Calculated properties

SevenNet-0 (machine-learned potential) run on Hf2RhAu3 [P4mm] finished: enthalpy of formation = -0.68 eV atom⁻¹